First-principles data

Formula	Symmetry	System	Method	Result
CrMo2Se4S2	#7	calculated at 300 K	r2SCAN+rVV10	median speed (heat carriers along the worst direction) 1.4 km/s; median lifetime (heat carriers along the worst direction) 130 ps
CaGe4O9	#5	calculated at 300 K	r2SCAN meta-GGA	median speed (heat carriers along the worst direction) 2.5 km/s; median lifetime (heat carriers along the worst direction) 9.2 ps
rubidium gold sulfide RbAuS	#63	calculated at 300 K	r2SCAN+rVV10	median speed (heat carriers along the worst direction) 1.0 km/s; median lifetime (heat carriers along the worst direction) 8.6 ps
AgAl3As2Se2	#115	calculated at 300 K	r2SCAN meta-GGA	median speed (heat carriers along the best direction) 1.6 km/s; median lifetime (heat carriers along the best direction) 6.1 ps
CuAuSe2S2	#11	calculated at 300 K	r2SCAN meta-GGA	median speed (heat carriers along the worst direction) 1.2 km/s; median lifetime (heat carriers along the worst direction) 47 ps
AlOCl (aluminum chloride oxide)	#59	calculated at 600 K	r2SCAN+rVV10	median speed (heat carriers along the best direction) 4.5 km/s; median lifetime (heat carriers along the best direction) 8.9 ps
KBaB5O9	P21/c	at 300 K	r2SCAN meta-GGA	median speed (heat carriers along the best direction) 1.9 km/s; median lifetime (heat carriers along the best direction) 4.4 ps
CaPdSeO6	#149	calculated at 300 K	r2SCAN meta-GGA	median speed (heat carriers along the best direction) 2.9 km/s; median lifetime (heat carriers along the best direction) 12 ps
Tb2Te4O11	#15	calculated at 600 K	r2SCAN meta-GGA	median speed (heat carriers along the best direction) 2.0 km/s; median lifetime (heat carriers along the best direction) 4.8 ps
barium tantalum molybdenum nitride Ba2TaMoN5	#36	calculated at 600 K	r2SCAN meta-GGA	median speed (heat carriers along the best direction) 1.7 km/s; median lifetime (heat carriers along the best direction) 1.8 ps
Li3Ga(BO3)2	#2	calculated at 300 K	r2SCAN meta-GGA	median speed (heat carriers along the worst direction) 1.8 km/s; median lifetime (heat carriers along the worst direction) 9.1 ps
lithium tantalum oxide Li5TaO5	#12	calculated at 300 K	r2SCAN meta-GGA	median speed (heat carriers along the worst direction) 2.4 km/s; median lifetime (heat carriers along the worst direction) 8.7 ps
Mo2Te3Se	#156	calculated at 300 K	r2SCAN+rVV10	median speed (heat carriers along the best direction) 2.0 km/s; median lifetime (heat carriers along the best direction) 32 ps
As2SeS2	#14	calculated at 300 K	r2SCAN+rVV10	median speed (heat carriers along the worst direction) 1.1 km/s; median lifetime (heat carriers along the worst direction) 14 ps
ε-silver vanadium oxide	-	calculated at 300 K	r2SCAN meta-GGA	median speed (heat carriers along the worst direction) 1.4 km/s; median lifetime (heat carriers along the worst direction) 3.4 ps
magnesium aluminum selenide MgAl2Se4	#166	calculated at 600 K	r2SCAN+rVV10	median speed (heat carriers along the worst direction) 1.7 km/s; median lifetime (heat carriers along the worst direction) 49 ps
YTiO3F	#12	calculated at 600 K	r2SCAN meta-GGA	median speed (heat carriers along the best direction) 2.6 km/s; median lifetime (heat carriers along the best direction) 1.5 ps
1T-hafnium(IV) telluride	#164	calculated at 300 K	r2SCAN+rVV10	median speed (heat carriers along the best direction) 1.4 km/s; median lifetime (heat carriers along the best direction) 23 ps
TbAsSe	#62	calculated at 600 K	r2SCAN meta-GGA	median speed (heat carriers along the worst direction) 1.6 km/s; median lifetime (heat carriers along the worst direction) 5.5 ps
In3AsTe3	#8	calculated at 300 K	r2SCAN+rVV10	median speed (heat carriers along the worst direction) 0.84 km/s; median lifetime (heat carriers along the worst direction) 24 ps
barium terbium oxide BaTb2O4	#62	calculated at 300 K	r2SCAN meta-GGA	median speed (heat carriers along the worst direction) 2.0 km/s; median lifetime (heat carriers along the worst direction) 23 ps
MnVO4	Imma	at 300 K	r2SCAN+U	median speed (heat carriers along the best direction) 3.4 km/s; median lifetime (heat carriers along the best direction) 5.4 ps
gallium selenide GaSe2	#1	calculated at 600 K	r2SCAN+rVV10	median speed (heat carriers along the worst direction) 1.2 km/s; median lifetime (heat carriers along the worst direction) 8.7 ps
SrGa2Se2S2	#66	calculated at 300 K	r2SCAN+rVV10	median speed (heat carriers along the best direction) 1.6 km/s; median lifetime (heat carriers along the best direction) 11 ps